Calculated properties

We ran r²SCAN+rVV10 on polar o-Hf0.5Zr0.5O2 with 18.8% of the cations replaced by Bi and 4.69% of the O sites left vacant as compensation (cell and ions relaxed to zero stress, single Hf13Zr13Bi6O61 SQS cell) and found that its Born effective charge Z* of Bi (average) is 4.59 e, its Born effective charge Z* of Hf (average) is 5.32 e, its Born effective charge Z* of Zr (average) is 5.35 e and its Born effective charge Z* of O (average) is -2.73 e.
When Hf0.5Zr0.5O2 with the monoclinic P21/c structure, Bi acceptors on 12.5% of the cation sublattice, O-site vacancies (3.12%) providing charge compensation (cell and ions relaxed to zero stress, single Hf14Zr14Bi4O62 SQS cell) is calculated with r²SCAN+rVV10, the Born effective charge Z* of Bi (average) is 4.42 e, the Born effective charge Z* of Hf (average) is 5.21 e, the Born effective charge Z* of Zr (average) is 5.31 e and the Born effective charge Z* of O (average) is -2.66 e.
We ran r²SCAN+rVV10 on monoclinic (P21/c) HfO2 with Bi on 6.25% of the cation sites and compensating vacancies on 1.56% of the O sites (stress-free, one quasi-random Hf30Bi2O63 cell) and found that its Born effective charge Z* of Bi (average) is 4.52 e, its Born effective charge Z* of Hf (average) is 5.15 e and its Born effective charge Z* of O (average) is -2.59 e.
When Bi-doped tetragonal (P42/nmc) ZrO2 with Bi on 18.8% of cation sites and compensating vacancies on 4.69% of O sites (cell and ions relaxed to zero stress, single Zr26Bi6O61 SQS cell) is calculated with r²SCAN+rVV10 (remark: the cell is held, and may deform if free), the Born effective charge Z* of Bi (average) is 4.61 e, the Born effective charge Z* of Zr (average) is 5.50 e and the Born effective charge Z* of O (average) is -2.80 e.